MgS2 in Pnnm was studied in DD-r2SCANH, where its computed minimum vertical band gap equals 3.581 eV.